Simulation summary

Q: What does HSE06@PBE give for a (010)-oriented HfO$_{4}$Zr surface (space group P2$_{1}$/m) (5.4 Å film)?
A: The electron affinity is 1.76 eV.

Q: What does PBE0@PBE give for Na$_{9}$P$_{2}$Sb (space group Immm)?
A: The calculated E$_{gap}$ is 1.76 eV.

Q: What does r²SCAN give for a (100)-oriented FeO$_{6}$Ta$_{2}$ surface (space group P4$_{2}$/mnm) (7.2 Å film) (remark: doubtful: it includes the strain energy of another functional's geometry)?
A: The specific surface energy is 1.23 J/m2.

Task: estimate the r²SCAN result for Al$_{4}$O$_{10}$SiSn (space group Amm2).
Answer: bulk modulus B 210 GPa

Task: estimate the GGA-PBE result for BiCuSeTe (space group Pmc2$_{1}$) (remark: doubtful).
Answer: average DOS within approximately ±0.2 eV of the Fermi level 0.093 states/eV per atom

Q: What does GGA-PBEsol give for the (100) surface of VMoGe4 (space group P21/m) (6.3 Å film)?
A: The average DOS within approximately ±0.2 eV of the Fermi level is 0.937 states/eV per atom.

Q: What does GGA-PBE give for PbSiGe2 (space group Pmn21)?
A: The lattice parameter a is 4.193 Å, the unit-cell edge length b is 8.522 Å, the cell length c is 6.047 Å, the theoretical density is 5.848 g cm⁻³, the mean nearest-neighbour distance is 2.505 Å and the minimum distance between any two atoms is 2.421 Å.

Task: estimate the PET-MAD-S 1.6 (machine-learned potential) result for Cu$_{12}$GeSiSn$_{2}$ (space group Fmm2).
Answer: bulk modulus B 120 GPa

Q: What does PET-OMAD-S+D3(BJ) (machine-learned potential) give for neutral V$_\text{Te}$ (site 1 of 3) in As$_{2}$Sb$_{2}$Se$_{3}$Te$_{3}$ (space group Cm) (30-atom cell, from the pure elements)?
A: The E$_{form}$ is 1.82 eV.

Q: What does GGA-PBEsol give for CrPtTe$_{4}$ (space group P$\bar{3}$m1)?
A: The heat of formation is -0.29 eV atom⁻¹.

Q: What does LDA give for neutral Si$_\text{Pd}$ in PdPtSi$_{2}$ (space group Pmn2$_{1}$) (32-atom cell, from the pure elements)?
A: The E$_{form}$ is 2.90 eV.

Task: estimate the GGA-PBE result for Cu$_\text{Pd}$ in PdSe$_{2}$ (space group Pa$\bar{3}$) (12.5% Cu).
Answer: average DOS within approximately ±0.4 eV of the Fermi level 0.552 states/eV per atom

Q: What does GFN1-xTB (tight binding) give for SiSn (space group R3m)?
A: The volume is 26.9 A^3/atom.

Q: What does MACE-MPA-0 (machine-learned potential) give for the (11-20) surface of GaAlO3 (space group R3c) (4.9 Å film)?
A: The specific surface energy is 1.49 J/m2.

Measurements on GaP (F-43m) find an electron affinity of 3.7 eV.
Q: What does GGA-PBE give for a (10$\bar{1}$0)-oriented 2H-GaP surface (13.3 Å film)?
A: The electron affinity is 3.87 eV.

Q: What does GGA-PBEsol give for GaIn$_{5}$N$_{6}$ (space group P$\bar{4}$m2)?
A: The lattice parameter a is 3.462 Å, the cell length c is 14.78 Å, the theoretical density is 6.823 g cm⁻³, the mean nearest-neighbour distance is 2.113 Å and the mean nearest-neighbour (NN) distance of gallium for a coordination number of 4 is 1.998 Å.

Q: What does GGA-PBEsol give for Cu$_{4}$OSe (space group P$\bar{4}$3m)?
A: The lattice parameter a is 4.666 Å, the theoretical density is 5.707 g cm⁻³, the mean nearest-neighbour distance is 1.891 Å and the minimum distance between any two atoms is 1.827 Å.

Task: estimate the PET-OMat-S (machine-learned potential) result for Ag$_{2}$Cu$_{2}$Ni$_{8}$Sb$_{3}$Sn (space group I4/mmm).
Answer: Hill-averaged shear modulus G$_{H}$ 31.78 GPa, aggregate Young's modulus Y (VRH) 88.42 GPa, highest zone-center phonon frequency of the computed cell 230.5 cm⁻¹ and Hill-averaged Poisson ratio 0.391

Task: estimate the LDA result for a free-standing 2D crystal of CdCl$_{4}$Mg (space group P2/c) (1 layer) (remark: doubtful: it includes the strain energy of another functional's geometry).
Answer: heat of formation -1.63 eV atom⁻¹

Q: What does GGA-PBE give for a (11$\bar{2}$0)-oriented Bi$_{2}$SnZn surface (space group R3m) (9.4 Å film) (remark: doubtful)?
A: The average DOS within approximately ±0.2 eV of the Fermi level is 0.161 states/eV per atom.

Task: estimate the WC result for Bi$_\text{Sn}$ in C$_{2}$SiSn (space group P6$_{3}$mc) (12.5% Bi) (remark: doubtful: the moment doesn't fit the electron count, so bands are partly filled on this k-mesh).
Answer: calculated width of the largest electronic gap close to E$_{F}$ 0.556 eV and calculated energy gap between occupied and unoccupied states 0.000 eV

Q: What does GGA-PBEsol give for a (100)-oriented NiPtSi$_{2}$ surface (space group Pmn2$_{1}$) (3.5 Å film)?
A: The mean nearest-neighbour distance is 2.238 Å, the slab thickness d between the centres of the outermost atoms is 1.788 Å and the minimum distance between any two atoms is 2.193 Å.

Q: What does GGA-PBE give for a (010)-oriented In$_{2}$N$_{5}$Sc$_{2}$Y surface (space group Imm2) (4.6 Å film)?
A: The electron affinity is 2.60 eV.

Q: What does LDA give for RhCuF8 (space group Imm2)?
A: The heat of formation is -1.46 eV atom⁻¹.